Relaxed structures from a DFT study of the aqueous cleavage of the Si-H bond of Si(OSiH3)(SiH3)2-H (a cluster model of silicon's native oxide) by HF with H3O⁺; 3 further explicit waters, its parts already together

They can include metastable forms and fragments. Learned potentials proposed many of the starting structures.

The reactants' complex (1 F, 20 H, 5 O and 4 Si atoms, charge +1, singlet), relaxed in B3LYP-D4 in a continuum of water:
30
pbc="F F F"
Si -3.304 1.548 -0.917
O -2.018 0.811 -0.141
Si -1.739 0.432 1.484
Si 0.492 0.946 2.018
Si -2.256 -1.837 1.813
H -2.661 1.283 2.288
F 3.942 0.911 -0.632
O 3.576 -1.418 -0.139
O 1.669 1.988 -1.606
O -0.027 0.145 -1.803
O 1.053 -2.08 -0.992
H -4.538 0.768 -0.664
H -3.462 2.925 -0.395
H -2.973 1.562 -2.356
H 0.813 2.344 1.631
H 0.668 0.788 3.486
H 1.417 0.022 1.317
H -1.323 -2.681 1.02
H -3.648 -2.127 1.377
H -2.109 -2.182 3.251
H 4.212 -1.988 -0.599
H 1.363 2.671 -0.987
H 2.679 -1.699 -0.453
H 3.794 -0.087 -0.434
H 0.686 0.912 -1.703
H 2.507 1.639 -1.222
H 0.384 -0.73 -1.49
H -0.789 0.359 -1.193
H 0.532 -2.469 -0.268
H 1.06 -2.755 -1.692

The products' complex (1 F, 20 H, 5 O and 4 Si atoms, charge +1, singlet), relaxed in B3LYP-D4 in a continuum of water:
30
pbc="F F F"
Si -3.082 0.833 -0.972
O -1.76 0.139 -0.213
Si -1.093 -1.36 -0.013
Si 0.335 -1.373 1.861
Si -2.743 -3.04 -0.115
H -0.034 1.663 -2.198
F -0.129 -1.579 -1.333
O 3.841 1.115 1.917
O 2.322 1.758 -0.07
O -0.052 2.194 0.802
O 2.315 -0.166 -1.774
H -3.008 0.569 -2.425
H -3.021 2.281 -0.691
H -4.313 0.233 -0.408
H 1.632 -0.74 1.522
H -0.313 -0.642 2.979
H 0.562 -2.786 2.259
H -3.58 -2.848 -1.328
H -3.596 -2.952 1.097
H -2.079 -4.367 -0.165
H 1.374 1.908 0.295
H 2.297 0.991 -0.75
H 3.677 0.199 2.195
H 2.927 1.484 0.705
H -0.125 2.198 1.77
H 4.787 1.146 1.696
H -0.685 1.514 0.493
H -0.298 2.143 -2.725
H 2.353 0.167 -2.685
H 1.49 -0.683 -1.725

An intermediate (1 F, 20 H, 5 O and 4 Si atoms, charge +1, singlet), relaxed in B3LYP-D4 in a continuum of water:
30
pbc="F F F"
Si -1.986 3.059 1.267
O -1.028 1.733 0.953
Si -0.98 0.675 -1.097
Si -1.787 -1.106 0.196
Si 1.239 1.431 -1.042
H -1.981 1.725 -1.396
F -0.983 -0.082 -2.658
O 0.453 0.754 2.83
O 1.512 -2.551 -0.79
O 1.91 -1.367 1.911
O 0.524 -2.15 -3.06
H -1.625 4.148 0.329
H -1.754 3.486 2.667
H -3.407 2.691 1.069
H -0.891 -1.404 1.338
H -1.922 -2.337 -0.629
H -3.129 -0.753 0.732
H 1.249 2.918 -1.069
H 1.944 0.98 0.18
H 1.992 0.938 -2.228
H -0.434 1.36 1.691
H 2.455 -2.766 -0.903
H 1.095 1.409 3.146
H 0.997 0.001 2.481
H 0.939 -2.34 -2.105
H 1.115 -3.356 -0.416
H 2.86 -1.17 1.919
H 1.723 -1.637 0.991
H -0.005 -2.924 -3.33
H -0.096 -1.367 -2.979

An intermediate (1 F, 20 H, 5 O and 4 Si atoms, charge +1, singlet), relaxed in B3LYP-D4 in a continuum of water:
30
pbc="F F F"
Si 1.594 2.793 1.015
O 0.765 1.354 1.008
Si -0.67 0.829 0
Si -2.141 2.595 0.467
Si 0.419 0.733 -2.076
H -0.813 -0.422 0.775
F -2.236 0.132 -1.054
O 1.837 -2.408 0.247
O -0.722 -3.465 0.002
O -2.286 -2.25 -1.533
O 1.848 -0.597 2.086
H 3.044 2.51 0.898
H 1.142 3.612 -0.137
H 1.337 3.528 2.276
H -1.52 3.647 1.321
H -2.597 3.246 -0.79
H -3.346 2.091 1.181
H -0.298 1.542 -3.098
H 0.462 -0.673 -2.569
H 1.824 1.226 -2.009
H 2.125 -2.015 -0.595
H 0.177 -3.065 0.082
H 2.463 -3.132 0.416
H 1.868 -1.343 1.384
H -1.087 -3.469 0.901
H -1.993 -2.393 -2.45
H -2.267 -1.218 -1.339
H -1.606 -2.74 -0.892
H 1.308 -0.906 2.835
H 1.367 0.257 1.648
